crystal, symmetry, system, theory, remark, result, lab value
TiMoIrAg, "Pmm2, #25", -, PBE, -, DOS within ~0.2 eV of EF 0.936 states/eV per atom; mean magnitude of the group velocity on the Fermi surface 2.856 10⁵ m/s, -
NbMoSe3Te, P3m1, -, r²SCAN, -, DOS within ~0.2 eV of EF 0.494 states/eV per atom, -
HgMnTe2, "R3m, #160", -, PBE, not the ground state; doubtful, DOS within ~0.2 eV of EF 0.083 states/eV per atom; electron spin polarization in an energy window around EF -6.90 %, -
ordered Zr0.5Ti0.5Se2, "P-4m2, #115", under 0.5 GPa, PBEsol, doubtful, DOS within ~0.2 eV of EF 0.130 states/eV per atom, -
Hf2V2Si3Ge, "Pm, #6", -, r²SCAN, -, DOS within ~0.2 eV of EF 0.493 states/eV per atom, -
HfMoCN, P3m1, -, LDA, -, DOS within ~0.2 eV of EF 0.336 states/eV per atom; mean magnitude of the group velocity on the Fermi surface 3.692 10⁵ m/s, -
Ag3Cu2NiSn2, "Pmm2, #25", "(001) biaxial strain, ε = -1.5%", r2SCAN+rVV10, -, DOS within ~0.2 eV of EF 0.329 states/eV per atom, -
TiSi2C3, "P3m1, #156", under 5 GPa, LDA, -, DOS within ~0.2 eV of EF 0.337 states/eV per atom, -
TaVS5, "Pm, #6", -, PBE, -, DOS within ~0.2 eV of EF 0.481 states/eV per atom, -
Ti4C3N, "R-3m, #166", "(0001) biaxial strain, ε = -0.75%", WC, -, DOS within ~0.2 eV of EF 0.213 states/eV per atom, -
SrSnNbTiO6, "F-43m, #216", under 2.5 GPa, PBEsol, -, DOS within ~0.2 eV of EF 0.262 states/eV per atom, -
Li2AlGa2As, P3m1, +3% biaxial strain in the (10-10) plane, RPBE, -, DOS within ~0.2 eV of EF 0.193 states/eV per atom, -
PbSi3C3Sn, P3m1, -, r2SCAN+rVV10, -, DOS within ~0.2 eV of EF 0.192 states/eV per atom, -
MnFeCo3Ni3, "R-3m, #166", "(0001) biaxial strain, ε = +0.8%", PBEsol, -, DOS within ~0.2 eV of EF 1.198 states/eV per atom; electron spin polarization in an energy window around EF -16.06 %; maximum atom-resolved spin moment 2.740 μB; strain-induced change in total energy 1.814 meV per atom; mean in-plane stress σ∥ (positive = tensile) 3.667 GPa, -
ZrGa3, "I4/mmm, #139", -, PBE, -, DOS within ~0.2 eV of EF 0.290 states/eV per atom; mean magnitude of the group velocity on the Fermi surface 7.190 10⁵ m/s; ħω_p (directional average) 5.003 eV; basal-plane Drude plasma energy ħω_p 5.151 eV; unscreened plasma frequency along c 4.691 eV; direction-averaged resistivity scaling figure of merit (ρ0λ) 15.51 10⁻¹⁶ Ω m², -
NiAs-type chromium monotelluride, -, -, PBEsol, -, DOS within ~0.2 eV of EF 0.730 states/eV per atom; mean magnitude of the group velocity on the Fermi surface 3.656 10⁵ m/s; electron spin polarization in an energy window around EF 42.45 %; maximum atom-resolved spin moment 2.984 μB, "ordered moment 2.45 μB (NiAs type, for Cr)"
NiCoB2, "P21/m, #11", under uniaxial strain of -1% in the [100] direction, PBEsol, -, "DOS within ~0.2 eV of EF 0.482 states/eV per atom; strain-induced change in total energy 0.896 meV per atom; σ (uniaxial, tension positive) -3.926 GPa", -
Fe5Co3, Cmmm, -, PBE, -, DOS within ~0.2 eV of EF 0.653 states/eV per atom; electron spin polarization in an energy window around EF -46.98 %; maximum atom-resolved spin moment 2.614 μB, -
CdSnAs2, R3m, -, PBEsol, -, DOS within ~0.2 eV of EF 0.186 states/eV per atom; mean magnitude of the group velocity on the Fermi surface 4.038 10⁵ m/s, -
Ti2W3Cu, C2, -, PBEsol, -, DOS within ~0.2 eV of EF 1.048 states/eV per atom, -
delta-TiCu, "P4/mmm, #123", -, vdW-DF-cx, -, DOS within ~0.2 eV of EF 1.243 states/eV per atom; mean magnitude of the group velocity on the Fermi surface 3.810 10⁵ m/s, -
GeSi4C4Sn, P3m1, +0.75% biaxial strain in the (0001) plane, GFN1-xTB (tight binding), -, DOS within ~0.2 eV of EF 0.325 states/eV per atom; strain-induced change in total energy 1.788 meV per atom; mean in-plane stress σ∥ (positive = tensile) 2.774 GPa, -
NdBC, I4mm, on the lattice of LaBC, PBEsol, -, DOS within ~0.2 eV of EF 1.605 states/eV per atom; mean magnitude of the group velocity on the Fermi surface 0.622 10⁵ m/s; electron spin polarization in an energy window around EF 79.98 %; maximum atom-resolved spin moment 2.896 μB, -
rhombohedral antimony, "R-3m, #166", "(0001) biaxial strain, ε = +0.75%", PBEsol, doubtful, DOS within ~0.2 eV of EF 0.081 states/eV per atom, -
PtNiSi2, "Pmn21, #31", under uniaxial strain of -0.5% in the [010] direction, AM05, -, DOS within ~0.2 eV of EF 0.265 states/eV per atom, -
KCuInS3, "Imm2, #44", -, TPSS, -, DOS within ~0.2 eV of EF 0.331 states/eV per atom, -
HfReS2Se2, "P-6m2, #187", "(0001) biaxial strain, ε = +3.6%", rev-vdW-DF2, -, DOS within ~0.2 eV of EF 0.393 states/eV per atom; strain-induced change in total energy 35.13 meV per atom; mean in-plane stress σ∥ (positive = tensile) 7.122 GPa, -
Nb2TiC3, "Immm, #71", -, PBE, -, DOS within ~0.2 eV of EF 0.331 states/eV per atom, -
Ti2Pb3C3Sn2, R3m, -, PBEsol, -, DOS within ~0.2 eV of EF 0.609 states/eV per atom; electron spin polarization in an energy window around EF 18.17 %; maximum atom-resolved spin moment 1.864 μB, -
CsKCr4As4, "C2/m, #12", under 3 GPa, LAK, -, DOS within ~0.2 eV of EF 0.314 states/eV per atom, -
K2MoCl6 (potassium hexachloromolybdate(IV)), "Fm-3m, #225", "(111) biaxial strain, ε = +1.5%", PBE, -, DOS within ~0.2 eV of EF 0.570 states/eV per atom; electron spin polarization in an energy window around EF 100 %; maximum atom-resolved spin moment 1.695 μB, -
LaInAs, I41md, -, LDA, -, DOS within ~0.2 eV of EF 0.412 states/eV per atom, -